When gas-phase DEA of the acetamidinate compound AlCl2(Me-amd) to AlCl2⁻ plus the neutral N,N'-dimethylacetamidinate radical (Me-amd: N,N'-dimethylacetamidinato) is calculated with CCSD(T)//ωB97X-D3(BJ) (remark: not checked against measurements), the 0 K thermochemical limit for the reaction is 3.04 eV. When the gas-phase ion-pair formation e⁻ + TaCl4(hfac) → TaCl4⁺ + hfac⁻ + e⁻ (hfac: hexafluoroacetylacetonato) is calculated with ωB97M-V//ωB97X-D3(BJ) (remark: not checked against measurements), the 0 K thermochemical limit for the reaction is 7.37 eV. When the gas-phase dissociative electron attachment e⁻ + Nb(O)HEt2 → Nb(O)HEt⁻ (rearranged) + C2H5 is calculated with r2SCAN-D4//ωB97X-D3(BJ) (remark: not checked against measurements), the 0 K thermochemical limit for the reaction is 1.72 eV. We ran B2GP-PLYP-D3(BJ)//ωB97X-D3(BJ) on the gas-phase dissociative electron attachment e⁻ + MnCp(CO)(NCMe) → Mn(CO)(NCMe) + Cp⁻ (NCMe: acetonitrile) (remark: not checked against measurements; a ground state's spin is unsure; spin-contaminated) and found that its 0 K thermochemical limit for the reaction is 1.47 eV. We ran ωB97M-V//ωB97X-D3(BJ) on the gas-phase dissociative ionization e⁻ + Co(CO)(NO)(py) → Co(CO)(NO) + pyridine⁺ + 2 e⁻ (py: pyridine) (remark: not checked against measurements; spin-contaminated) and found that its 0 K thermochemical limit for the reaction is 10.39 eV. We ran ωB97M-V//ωB97X-D3(BJ) on the gas-phase dissociative electron attachment e⁻ + NbCl5(py) → NbCl5⁻ + pyridine (py: pyridine) (remark: not checked against measurements) and found that its 0 K thermochemical limit for the reaction is -2.27 eV. We ran PBE0-D3(BJ)//ωB97X-D3(BJ) on the gas-phase dissociative electron attachment e⁻ + LaEt2(OH) → LaEt(OH)⁻ + C2H5 (remark: not checked against measurements) and found that its 0 K thermochemical limit for the reaction is 1.93 eV. When the gas-phase dissociative electron attachment e⁻ + As(NH2)(NHtBu)2 → As(NH2)(NHtBu) + NHtBu⁻ is calculated with PBE0-D3(BJ)//ωB97X-D3(BJ) (remark: not checked against measurements), the 0 K thermochemical limit for the reaction is 2.04 eV. We ran PBE0-D3(BJ)//ωB97X-D3(BJ) on the gas-phase dissociative ionization e⁻ + Ti(NH2)3(NMe2) → Ti(NH2)3 + NMe2⁺ (rearranged) + 2 e⁻ (remark: not checked against measurements) and found that its 0 K thermochemical limit for the reaction is 8.96 eV. We ran ωB97M-V//ωB97X-D3(BJ) on the gas-phase ion-pair formation e⁻ + MnCp(CO)(SMe2) → Mn(CO)(SMe2)⁺ + Cp⁻ + e⁻ (remark: not checked against measurements) and found that its 0 K thermochemical limit for the reaction is 7.05 eV. We ran ωB97M-V//ωB97X-D3(BJ) on the gas-phase ion-pair formation e⁻ + V(NMe2) → V⁻ + NMe2⁺ (rearranged) + e⁻ (remark: not checked against measurements) and found that its 0 K thermochemical limit for the reaction is 8.08 eV. We ran r2SCAN-D4//ωB97X-D3(BJ) on the gas-phase dissociative ionization e⁻ + LaH(OEt)2 → LaH(OEt)⁺ + OEt + 2 e⁻ (remark: not checked against measurements; a structure keeps a stray imaginary mode) and found that its 0 K thermochemical limit for the reaction is 9.62 eV. When the gas-phase dissociative electron attachment e⁻ + GeCl3(hfac) → GeCl2(hfac) + Cl⁻ (hfac: hexafluoroacetylacetonato) is calculated with r2SCAN-D4//ωB97X-D3(BJ) (remark: not checked against measurements), the 0 K thermochemical limit for the reaction is -0.78 eV. We ran r2SCAN-D4//ωB97X-D3(BJ) on the gas-phase ion-pair formation e⁻ + PH2(hmds) → PH2⁻ + hmds⁺ (rearranged) + e⁻ (hmds: bis(trimethylsilyl)amido) (remark: not checked against measurements) and found that its 0 K thermochemical limit for the reaction is 7.71 eV. When the gas-phase dissociative electron attachment e⁻ + Zr(NCO)(NMe2)3 → Zr(NCO)(NMe2)2⁻ + NMe2 is calculated with PBE0-D3(BJ)//ωB97X-D3(BJ) (remark: not checked against measurements), the 0 K thermochemical limit for the reaction is 3.35 eV. We ran r2SCAN-D4//ωB97X-D3(BJ) on the gas-phase dissociative electron attachment e⁻ + GaMe2(iPr-amd) → GaMe(iPr-amd)⁻ + CH3 (iPr-amd: N,N'-diisopropylacetamidinato) (remark: not checked against measurements) and found that its 0 K thermochemical limit for the reaction is 2.25 eV. We ran ωB97M-V//ωB97X-D3(BJ) on the gas-phase dissociative electron attachment e⁻ + MgCp(iPr) → MgCp⁻ + iPr (remark: not checked against measurements) and found that its 0 K thermochemical limit for the reaction is 1.25 eV. We ran PBE0-D3(BJ)//ωB97X-D3(BJ) on the gas-phase dissociative ionization e⁻ + CoCp(vtms) → Co(vtms)⁺ (rearranged) + Cp + 2 e⁻ (vtms: vinyltrimethylsilane) (remark: not checked against measurements) and found that its 0 K thermochemical limit for the reaction is 9.47 eV. When the gas-phase dissociative ionization e⁻ + Se(NH2)(NEt2) → Se(NEt2) + NH2⁺ + 2 e⁻ is calculated with r2SCAN-D4//ωB97X-D3(BJ) (remark: not checked against measurements), the 0 K thermochemical limit for the reaction is 13.06 eV. We ran PBE0-D3(BJ)//ωB97X-D3(BJ) on the gas-phase ion-pair formation e⁻ + GeCl2(NMe2)2 → GeCl2(NMe2)⁻ + NMe2⁺ (rearranged) + e⁻ (remark: not checked against measurements) and found that its 0 K thermochemical limit for the reaction is 5.80 eV. We ran B2GP-PLYP-D3(BJ)//ωB97X-D3(BJ) on the gas-phase dissociative ionization e⁻ + Fe(dmbd)(CO)3 → Fe(CO)3⁺ + dmbd + 2 e⁻ (dmbd: 2,3-dimethylbutadiene) (remark: not checked against measurements) and found that its 0 K thermochemical limit for the reaction is 11.11 eV. We ran CCSD(T)//ωB97X-D3(BJ) on electron-impact ion-pair formation from gas-phase NbF5(PH3) producing NbF5⁻ and PH3⁺ (remark: not checked against measurements) and found that its 0 K thermochemical limit for the reaction is 8.43 eV. When the gas-phase dissociative electron attachment e⁻ + ZnCl2(OMe2) → ZnCl(OMe2) + Cl⁻ is calculated with CCSD(T)//ωB97X-D3(BJ) (remark: not checked against measurements), the 0 K thermochemical limit for the reaction is 1.19 eV. We ran PBE0-D3(BJ)//ωB97X-D3(BJ) on the gas-phase dissociative electron attachment e⁻ + SbMe2(tBu) → SbMe2⁻ + tBu (remark: not checked against measurements) and found that its 0 K thermochemical limit for the reaction is 1.25 eV. We ran CCSD(T)//ωB97X-D3(BJ) on the gas-phase dissociative ionization e⁻ + Mo(NtBu)Cl → Mo(NtBu) + Cl⁺ + 2 e⁻ (remark: not checked against measurements; some of this molecule's thresholds have a large triples correction; a ground state's spin is unsure; spin-contaminated) and found that its 0 K thermochemical limit for the reaction is 17.85 eV. We ran CCSD(T)//ωB97X-D3(BJ) on the gas-phase dissociative ionization e⁻ + BMe3(OMe2) → BMe2(OMe2) + CH3⁺ + 2 e⁻ (remark: not checked against measurements) and found that its 0 K thermochemical limit for the reaction is 14.02 eV. When the gas-phase ion-pair formation e⁻ + NbF4(OiPr) → NbF4⁻ + OiPr⁺ (rearranged) + e⁻ is calculated with ωB97M-V//ωB97X-D3(BJ) (remark: not checked against measurements; far from the other functionals), the 0 K thermochemical limit for the reaction is 7.86 eV. We ran r2SCAN-D4//ωB97X-D3(BJ) on the gas-phase ion-pair formation e⁻ + Pd(OH)(hfac) → Pd(hfac)⁺ + OH⁻ + e⁻ (hfac: hexafluoroacetylacetonato) (remark: not checked against measurements) and found that its 0 K thermochemical limit for the reaction is 9.38 eV. We ran B2GP-PLYP-D3(BJ)//ωB97X-D3(BJ) on the gas-phase dissociative electron attachment e⁻ + MgCp(SiH3) → MgCp + SiH3⁻ (remark: not checked against measurements) and found that its 0 K thermochemical limit for the reaction is 1.34 eV. When the gas-phase dissociative electron attachment e⁻ + Si(OMe)3(dmae) → Si(OMe)3⁻ + dmae (dmae: 2-dimethylaminoethoxo) is calculated with r2SCAN-D4//ωB97X-D3(BJ) (remark: not checked against measurements), the 0 K thermochemical limit for the reaction is 3.56 eV. We ran B2GP-PLYP-D3(BJ)//ωB97X-D3(BJ) on the gas-phase ion-pair formation e⁻ + CrCp(OH) → CrCp⁺ + OH⁻ + e⁻ (remark: not checked against measurements) and found that its 0 K thermochemical limit for the reaction is 8.99 eV. We ran r2SCAN-D4//ωB97X-D3(BJ) on the gas-phase dissociative electron attachment e⁻ + CrO2Et2 → CrO2Et⁻ (rearranged) + C2H5 (remark: not checked against measurements; the double hybrid and the other functionals disagree) and found that its 0 K thermochemical limit for the reaction is -0.03 eV.